| formula | symmetry | theory | interband imaginary permittivity ε″ at 3 eV | interband imaginary permittivity ε″ at 5 eV |
|---|---|---|---|---|
| Yb₄Ni₆Al₂₃ | #12 | r2SCAN | 21 | 7.6 |
| VRh₄Zn₃ | #47 | r2SCAN | 19 | 6.0 |